First-principles data

Er6AuAl5O18 in P21; r²SCAN0; density ρ 8.72 g/cm3
OsScLaBaSiO3 in Pbcm; r²SCAN; density ρ 7.08 g/cm3; energy above the convex hull of competing phases 101 meV/atom; atomisation energy per atom 6.41 eV atom⁻¹; DOS(EF) 0.21 per eV per atom
BaSc4SnSbTe4 in P2/m; r²SCAN; density ρ 5.04 g/cm3; energy above the convex hull of competing phases 88 meV/atom; atomisation energy per atom 4.30 eV atom⁻¹; DOS(EF) 0.25 per eV per atom
tetragonal TaNaO3 in P4/mbm; r²SCAN+rVV10; density ρ 7.12 g/cm3; energy above the convex hull of competing phases 11 meV/atom; atomisation energy per atom 6.51 eV atom⁻¹; vs measured: TaNaO3 (Pnma): density 7.127 g/cm³ (single crystal)
hexagonal Gd2O3 in P-3m1; r²SCAN+rVV10; density ρ 8.58 g/cm3; energy above the convex hull of competing phases 14 meV/atom; atomisation energy per atom 7.17 eV atom⁻¹; vs measured: Gd2O3 (Ia-3): density 7.61 g/cm³
thallium mercury niobium oxide Tl3Hg2Nb3O14 in R-3m; r²SCAN; density ρ 8.61 g/cm3; atomisation energy per atom 4.73 eV atom⁻¹
NaScS2 in R-3m; r²SCAN; density ρ 2.73 g/cm3; atomisation energy per atom 4.77 eV atom⁻¹
thallium barium molybdenum oxide TlBa4Mo5O20 in I41/a; r²SCAN+U; density ρ 5.28 g/cm3; energy above the convex hull of competing phases 25 meV/atom
ordered Sn0.25Ge0.625Si0.125 in C2/m; r²SCAN; density ρ 5.06 g/cm3; energy above the convex hull of competing phases 48 meV/atom; atomisation energy per atom 3.76 eV atom⁻¹
silver iridium oxide AgIrO3 in Fd-3m; r²SCAN; density ρ 9.07 g/cm3; energy above the convex hull of competing phases 30 meV/atom; atomisation energy per atom 4.29 eV atom⁻¹; DOS(EF) 0.26 per eV per atom
GaCrMoO6 in P42nm; r²SCAN+U; density ρ 5.60 g/cm3; energy above the convex hull of competing phases 45 meV/atom
full-Heusler CrCo2Ge; r²SCAN; density ρ 8.75 g/cm3; atomisation energy per atom 4.30 eV atom⁻¹; DOS(EF) 0.486 per eV per atom
In19As14Te7 in P31m; r²SCAN+rVV10; density ρ 5.63 g/cm3; energy above the convex hull of competing phases 23 meV/atom; atomisation energy per atom 3.12 eV atom⁻¹; DOS(EF) 0.13 per eV per atom
ordered Ge0.25Si0.75C in P63mc; r²SCAN+rVV10; density ρ 3.98 g/cm3; energy above the convex hull of competing phases 91 meV/atom; atomisation energy per atom 6.32 eV atom⁻¹
chalcopyrite-type ZnGeP2; r²SCAN+rVV10; density ρ 4.21 g/cm3; energy above the convex hull of competing phases -44 meV/atom; atomisation energy per atom 3.49 eV atom⁻¹; vs measured: density 4.162 g/cm³ (single crystal)
Zr2CO in I41/amd; r²SCAN; density ρ 6.92 g/cm3; atomisation energy per atom 7.39 eV atom⁻¹; DOS(EF) 0.31 per eV per atom
MnCu10BaSb4S13 in Fmm2; r²SCAN; density ρ 4.89 g/cm3; energy above the convex hull of competing phases 70 meV/atom; atomisation energy per atom 3.66 eV atom⁻¹
K8Zn11GeS16 in C2; r²SCAN; density ρ 3.21 g/cm3; energy above the convex hull of competing phases 40 meV/atom; atomisation energy per atom 3.15 eV atom⁻¹
Na4CuCl5 in C2/m; r²SCAN; density ρ 2.46 g/cm3; energy above the convex hull of competing phases 30 meV/atom; atomisation energy per atom 3.24 eV atom⁻¹
rubidium yttrium germanide RbY4Ge5 in Cmcm; GGA-PBEsol; density ρ 5.10 g/cm3; energy above the convex hull of competing phases 41 meV/atom; DOS(EF) 0.55 per eV per atom
PdCu5Au6 intermetallic in P4/mmm; r²SCAN; density ρ 14.99 g/cm3; energy above the convex hull of competing phases 11 meV/atom; atomisation energy per atom 3.74 eV atom⁻¹; DOS(EF) 0.28 per eV per atom
Al2BeSiO6 in P21/c; r²SCAN+rVV10; density ρ 3.66 g/cm3; energy above the convex hull of competing phases 41 meV/atom; atomisation energy per atom 6.51 eV atom⁻¹
actinium palladium arsenide AcPd2As2 in I4/mmm; r²SCAN; density ρ 9.53 g/cm3; energy above the convex hull of competing phases 36 meV/atom; atomisation energy per atom 4.46 eV atom⁻¹; DOS(EF) 0.30 per eV per atom
La2AcNi6B6C3 in Fmmm; r²SCAN; density ρ 7.45 g/cm3; energy above the convex hull of competing phases 32 meV/atom; atomisation energy per atom 5.95 eV atom⁻¹; DOS(EF) 0.35 per eV per atom